Crystal & System & Theory & Remark & Br 3d5/2 XPS binding energy referred to the vacuum level of the surface before adsorption and calibrated to a single measured peak [eV] \\
\hline
a-Si$_{3}$N$_{4}$ with 4.3 NH$_{2}$ sites and 4.3 NH sites per nm² of surface & Br atom (in Br3Hf; bonded to Hf; accepting an H bond from N; one of 2 alike) of reacted HfBr4 (split into Br3Hf (on N) and Br (on Si)), adsorbed at an areal density of 0.86/nm² & PBEsol ΔSCF on r²SCAN+rVV10 geometries & its lab check passed, but had no case like this; one small patch, and a learned potential made the glass; the surface is metastable, as it has a lower form; other products may be lower & 73.39 \\